DFT results

| Compound | System | Method | Remark | Work function shift upon adsorption [eV] | Absolute value of the Hirshfeld magnetic moment on the adsorbate [Bohr magnetons] |
|---|---|---|---|---|---|
| Ti(0001) with adsorbed NO and no other surface species or termination layer | molecular adsorbate, areal density 0.84 nm⁻² | r²SCAN+rVV10 | the slab's magnetism is unchecked; the slab's magnetism is probably much exaggerated; at best metastable, as a reacted form is lower in r2SCAN+rVV10 | 0.10 | 0.03 |